| compound | space group | functional | remark | enthalpy of formation [eV/atom] |
|---|---|---|---|---|
| Ni6Ga4AlSn | I4/mmm | rMS-RPBEl | doubtful: it includes the strain energy of another functional's geometry | -0.40 |
| Al4NPSbAs | I-4 | PET-OMat-S (machine-learned potential) | - | -0.53 |